Compound & Space group & System & Functional & Remark & Result \\
\hline
SnHgAg₂SSe₃ & Cm & Au replacing Hg, 1 in every 4 substituted & r²SCAN & - & computed energy of the lowest unoccupied state relative to the highest occupied state 0.000 eV \\
Mg₃BN₃ & P4/mmm & - & GGA-PBEsol & - & computed energy of the lowest unoccupied state relative to the highest occupied state 0.182 eV; computed maximum gap around the Fermi energy 0.212 eV \\
AlGa₅As₂Sb₄ & Pm & neutral Sb self-interstitial, 24-atom host supercell & HSE06 & - & computed energy of the lowest unoccupied state relative to the highest occupied state 0.000 eV \\
LaVO4 & P21/c & P substituting for O (site 2 of 4), 1 in 16 & GGA-PBEsol & - & computed energy of the lowest unoccupied state relative to the highest occupied state 0.255 eV \\
HgCdTe₂ & P3m1 & - & TM & - & computed energy of the lowest unoccupied state relative to the highest occupied state 0.088 eV \\
AlGa₅InAs₇ & R3m & neutral As-site vacancy (site 4 of 7), 42-atom host supercell & HSE06 & - & computed energy of the lowest unoccupied state relative to the highest occupied state 0.000 eV \\
VTa₂O₆ & P4₂/mnm & Ag replacing Ta, 1 in every 8 substituted & mBEEF & not the ground state; doubtful & computed energy of the lowest unoccupied state relative to the highest occupied state 0.023 eV \\
high-pressure clinoenstatite (MgSiO3) & C2/c & Pb substituting for Si, 25% Pb & AK13 & - & computed energy of the lowest unoccupied state relative to the highest occupied state 2.705 eV \\
MnSrTeO₆ & P312 & neutral Sr self-interstitial, 27-atom host supercell & r2SCAN+rVV10 & - & computed energy of the lowest unoccupied state relative to the highest occupied state 1.041 eV \\
Ge13SiC2 & P1 & As substituting for Ge (site 2 of 13), 1 in 26 & BLYP & - & computed energy of the lowest unoccupied state relative to the highest occupied state 0.000 eV \\
Ga₆N₂P₃As & P3m1 & - & HSE06 & - & computed energy of the lowest unoccupied state relative to the highest occupied state 0.000 eV \\
Sc₇YN₈ & P4/mmm & C replacing N (site 3 of 5), C doping level: 6.25% & HSE06 & - & computed energy of the lowest unoccupied state relative to the highest occupied state 0.000 eV; computed maximum gap around the Fermi energy 0.305 eV \\
Ni₄CaO₈ & R3̄m & P replacing O (site 2 of 2), P doping level: 3.12% & r2SCAN+rVV10 & - & computed energy of the lowest unoccupied state relative to the highest occupied state 0.077 eV \\
Al₂Ga₆NP₇ & R3m & Se replacing P (site 3 of 7), 1 in every 21 substituted & LDA & - & computed energy of the lowest unoccupied state relative to the highest occupied state 0.000 eV \\
FeCaOSe & Pnma & neutral Fe-site vacancy, 32-atom host supercell & GGA-PBEsol & doubtful: the moment doesn't fit the electron count, so bands are partly filled on this k-mesh & computed energy of the lowest unoccupied state relative to the highest occupied state 0.000 eV \\
CuSr₂P₂O₈ & C2/m & neutral O self-interstitial, 26-atom host supercell & HSEsol & not the ground state & computed energy of the lowest unoccupied state relative to the highest occupied state 3.336 eV; total spin moment m_s of the cell 2 Bohr magnetons; maximum atom-resolved spin moment 0.769 Bohr magnetons \\
TiYSi₂O₇ & C2 & neutral O-site vacancy (site 2 of 4), 33-atom host supercell & r2SCAN0 & - & computed energy of the lowest unoccupied state relative to the highest occupied state 4.238 eV; total spin moment m_s of the cell 3 Bohr magnetons; maximum atom-resolved spin moment 0.784 Bohr magnetons \\
Mo2SeTe3 & P2/m & P substituting for Se, 1 in 4 & LDA & - & computed energy of the lowest unoccupied state relative to the highest occupied state 0.000 eV \\
Gd2Ti2O7 & Fd-3m & P substituting for O (next to 4 Gd), 1 in 28 & HSE06 & - & computed energy of the lowest unoccupied state relative to the highest occupied state 1.571 eV; total spin moment m_s of the cell 57 Bohr magnetons; maximum atom-resolved spin moment 6.891 Bohr magnetons \\
RaCuB2O5 & C2 & - & PBE0 & - & computed energy of the lowest unoccupied state relative to the highest occupied state 4.650 eV; maximum atom-resolved spin moment 0.758 Bohr magnetons \\
NiTiHfSi₂ & I4̄m2 & Sc replacing Hf, 1 in every 5 substituted & r2SCAN+rVV10 & - & computed energy of the lowest unoccupied state relative to the highest occupied state 0.000 eV \\
MnMg₂CaSe₄ & Fmmm & neutral Ca-site vacancy, 32-atom host supercell & GGA-PBEsol & - & computed energy of the lowest unoccupied state relative to the highest occupied state 0.280 eV \\
AlIn₃PAs₃ & Pm & Cd replacing Al, 1 in every 4 substituted & LDA & - & computed energy of the lowest unoccupied state relative to the highest occupied state 0.000 eV \\
Sn2Ge11Si3 & Pm & C substituting for Ge (site 7 of 11), 1 in 22 & HSE06 & - & computed energy of the lowest unoccupied state relative to the highest occupied state 0.187 eV \\
AlGaO₂ & R3̄m & - & HSE06 & - & computed energy of the lowest unoccupied state relative to the highest occupied state 0.075 eV \\
σ-Ni2P2O7 & P21/c & neutral Ni vacancy, 44-atom cell & HSE06 & not the ground state & computed energy of the lowest unoccupied state relative to the highest occupied state 0.478 eV; total spin moment m_s of the cell 16 Bohr magnetons; maximum atom-resolved spin moment 2.171 Bohr magnetons \\
Hg₃CdSe₄ & I4̄2m & Bi replacing Se, 1 in every 16 substituted & HSE06 & doubtful: the moment doesn't fit the electron count, so bands are partly filled on this k-mesh & computed energy of the lowest unoccupied state relative to the highest occupied state 0.000 eV; total spin moment m_s of the cell 0.750 Bohr magnetons; maximum atom-resolved spin moment 0.215 Bohr magnetons \\
Sr5Bi2O2 & P4/mmm & F substituting for O, 1 in 8 & HSE06 & - & computed energy of the lowest unoccupied state relative to the highest occupied state 0.000 eV \\
Ni2Se3S & - & neutral Ni-on-Se antisite (site 3 of 3) in a sheet, 36-atom cell & WC & - & computed energy of the lowest unoccupied state relative to the highest occupied state 0.000 eV \\
In6N2P3As & P3m1 & C substituting for N (site 2 of 2), 1 in 8 & HSE06 & - & computed energy of the lowest unoccupied state relative to the highest occupied state 0.000 eV \\
Cu₂CaO₂ & I4₁/amd & Co replacing Cu, Co doping level: 12.5% & optB88-vdW & - & computed energy of the lowest unoccupied state relative to the highest occupied state 0.307 eV \\
SrMgS2O8 & R-3 & N substituting for O (3-fold site), 1 in 24 & DSH & - & computed energy of the lowest unoccupied state relative to the highest occupied state 6.007 eV; total spin moment m_s of the cell 1 Bohr magnetons; maximum atom-resolved spin moment 0.571 Bohr magnetons \\